Computed values

Hf_Si near the interface of amorphous SiO$_2$ capped with orthorhombic Hf$_{0.5}$Zr$_{0.5}$O$_2$(100) (1.2 Å deep in the a-SiO$_2$ layer measured from interface 2, bonded to 4 O) was studied in HSE06 hybrid DFT (remark: one site in one model; a metastable level; its rebonding leaves an atom further out short of a bond; this method missed its lab check; includes rebonding), where its vertical level above valence band of orthorhombic Hf0.5Zr0.5O2 (charge +1 to 0) equals 2.76 eV, its relaxation energy after the vertical transition (charge +1 to 0) equals 1.93 eV and its mass-weighted displacement ΔQ between the charge states (+1/0) equals 8.4 amu^½ Å.